First-principles data

| Compound | Space group | Case | Method | Remark | Result | experiment |
|---|---|---|---|---|---|---|
| Zn2GeSiN4 | Pm | - | CAM-B3LYP | - | calculated widest gap near the Fermi level 5.214 eV; calculated gap between filled and empty levels 5.214 eV | - |
| cubic CdO2 | - | neutral Cd vacancy defect (Vac_Cd), periodic cell with 24 atoms | MS1 | doubtful: the moment doesn't fit the electron count, so bands are partly filled on this k-mesh | calculated widest gap near the Fermi level 2.003 eV; calculated gap between filled and empty levels 0.000 eV | - |
| orthorhombic SrSnS3 | Cmcm, orthorhombic | - | PBEsol+D3(BJ) | - | calculated widest gap near the Fermi level 0.221 eV; calculated gap between filled and empty levels 0.221 eV | - |
| LiFePO4 | Cmcm | neutral Fe vacancy, 28-atom cell | HSEsol | - | calculated widest gap near the Fermi level 1.427 eV; calculated gap between filled and empty levels 1.014 eV; net spin moment of the cell 14 μB; largest spin moment on one atom 4.199 μB | - |
| monoclinic MgZn2S2Se | Cm, monoclinic | Ag substitutional on Mg (Ag_Mg), 1-in-6 replacement | DD-RSH-CAM | - | calculated widest gap near the Fermi level 2.680 eV; calculated gap between filled and empty levels 0.800 eV; net spin moment of the cell 1 μB; largest spin moment on one atom 0.322 μB | - |
| orthorhombic CdTe | Pmmn, orthorhombic | Al substitutional on Cd (Al_Cd) (site 2 of 2), 1-in-12 replacement | GGA-PBEsol | - | calculated widest gap near the Fermi level 0.652 eV; calculated gap between filled and empty levels 0.000 eV | undoped CdTe (F-43m): band gap 1.56 eV (bulk) |
| orthorhombic BaLaCuS2Se | Cmcm, orthorhombic | neutral interstitial S (S_i), periodic cell with 36 atoms | HSE | - | calculated widest gap near the Fermi level 2.362 eV; calculated gap between filled and empty levels 2.362 eV | - |
| pyrochlore Sc2Mn2O7 | - | - | HSE | - | calculated widest gap near the Fermi level 3.016 eV; calculated gap between filled and empty levels 3.016 eV; largest spin moment on one atom 2.771 μB | - |
| orthorhombic InGa2P3 | Pmn2_1, orthorhombic | - | RS-DDH | - | calculated widest gap near the Fermi level 1.869 eV; calculated gap between filled and empty levels 1.869 eV | - |
| rhombohedral LiOsF6 | R-3, rhombohedral | - | B1WC | doubtful | calculated widest gap near the Fermi level 2.990 eV | - |
| cubic Y2O3 | Ia-3 | Sn substituting for Y (site 1 of 2), 1 in 16 | GGA-PBEsol | - | calculated widest gap near the Fermi level 2.496 eV; calculated gap between filled and empty levels 0.000 eV | undoped Y2O3 (Ia-3): band gap 5.6 eV (approximate value) |
| β-cristobalite SiO2 | I-42d, tetragonal | Fe substitutional on Si (Fe_Si), 1-in-8 replacement | HSE | - | calculated widest gap near the Fermi level 2.249 eV; calculated gap between filled and empty levels 2.249 eV; net spin moment of the cell 4 μB; largest spin moment on one atom 3.208 μB | undoped SiO2 (amorphous): band gap 9.3 eV (photoconductivity) |